Simulation summary

monoclinic Cu4Sb4Se3STe4 (Pm), -3% equibiaxial strain in (001), other strain components zero / HSE06+D3(BJ) / calculated Eg: 0.84 eV
monoclinic CuAsO4 (C2/m) / sX-LDA / calculated Eg: 2.26 eV
cubic MnAl (Pm-3m) / HSE06 hybrid DFT / calculated Eg: 0.00 eV
orthorhombic Ag2GeSiTe4 (Fmm2), ε_[001] = -1%, uniaxial / r2SCAN meta-GGA (remark: doubtful: the gap is so narrow that the bands may be crossed or inverted) / calculated Eg: 0.14 eV